Simulation summary

InGaAlP3 [#156], (11-20) surface, 4.0-Å-thick slab; PBE; specific surface energy: 0.5 J/m^2
Mo2Ga5 [#127]; LDA; DOS within ~0.4 eV of EF: 0.499 states/eV per atom
TiS3 [P21/m], neutral S vacancy (site 3 of 3), under -1% of biaxial strain in the (001) plane, 32-atom cell; WC; calculated HOMO-LUMO energy gap ΔEHL: 0.000 eV
Cd3SSeTe [#44], (100) surface, 8.9-Å-thick slab; PBEsol; conduction band minimum below the vacuum level: 4.4 eV
Li3Al2GaO6 [#12]; PBEsol; average distance between Ga and its 6 nearest neighbours: 1.989 Å; average distance between Al and its 6 nearest neighbours: 1.924 Å
Sc4AlN5 [#166], Hg substitutional on Al, 1 of 4 replaced; PBEsol; a: 3.148 Å; length of lattice vector c: 38.10 Å; ⟨dNN⟩ (dopant site, 6-fold coordination): 2.299 Å; change in average atomic volume: 2.615 %
LaPtGe [I41md], (110) surface, 7.5 Å film; PBE (remark: doubtful: it includes the strain energy of another functional's geometry); specific surface energy: 1.0 J/m^2
chalcopyrite AgAlSe2 [I-42d]; PET-MAD-S 1.6 (machine-learned potential); formation enthalpy: -0.7 eV atom⁻¹